formula, symmetry, functional, result
Ra2SrMoO6, I4/m, r2SCAN+U, calculated bandgap 2.61 eV
MnAl3Sb3Se, #160, HSE06, calculated lowest direct bandgap 1.75 eV; density 4.21 g/cm³